First-principles data

BiGaSeO<sub>6</sub> [P-31c, no. 163], at 300 kelvin by r2SCAN → phononic part of the thermal conductivity for heat flow along the crystallographic a axis 5.4 W/m-K, lattice thermal conductivity κ<sub>l</sub> in the b direction 5.4 W/m-K, phonon thermal conductivity parallel to c 4.3 W/m-K
LaSiO3F [P-62c] by r2SCAN (remark: signs depend on the cell's orientation) → r11 Pockels coefficient -1.89 pm/V
BaAlGeH [P3m1, no. 156] by r2SCAN → percent change in lattice parameter a per 1% change in volume 0.24, percent change in lattice parameter c per 1% change in volume 0.51
RbLaF4 [Pnma], at 300 K by r2SCAN → phonon frequency below which 50% of the heat is carried 43 1/cm, phonon frequency below which 90% of the heat is carried 128 1/cm